formula & symmetry & theory & remark & result \\
\hline
CoRu3MoTi3 & P4mm, no. 99 & MACE-MPA-0 (machine-learned potential) & - & lowest zone-center optical phonon frequency (negative if imaginary) 69.11 cm^-1 \\
Ge3Sn4 & P-3m1, no. 164 & AM05 & doubtful: it includes the strain energy of another functional's geometry & ΔHf 0.14 eV per atom \\